Calculated properties

LaCu2Al3 in Cmcm; r²SCAN; ρλ along the worst axis: 44.2 ×10⁻¹⁶ Ω m²
ScIrSb in Pnma; r²SCAN; ρλ along the worst axis: 34.9 ×10⁻¹⁶ Ω m²
BaCu5In in I-4m2; r²SCAN; ρλ along the worst axis: 18.7 ×10⁻¹⁶ Ω m²
Mg5ZnSn4 in P4/mmm; r²SCAN; ρλ along the worst axis: 9.57 ×10⁻¹⁶ Ω m²
Nb2MnPt3 in Cmmm; r²SCAN; ρλ along the worst axis: 24.7 ×10⁻¹⁶ Ω m²
nickel monoboride in Pnma; r²SCAN; ρλ along the worst axis: 13.1 ×10⁻¹⁶ Ω m²
YRh3B2 in P6/mmm; r²SCAN; ρλ along the worst axis: 28.5 ×10⁻¹⁶ Ω m²
Cu6Au5Si in Immm; r²SCAN; ρλ along the worst axis: 16.7 ×10⁻¹⁶ Ω m²